DFT results

Na2Ba3Te2F4 [I4/mmm] by HSE06 hybrid DFT => computed smallest direct band-gap energy E_g,dir 3.60 eV
KNa₂AgBr₄ [P4/mmm] by HSE06 hybrid DFT => computed smallest direct band-gap energy E_g,dir 3.79 eV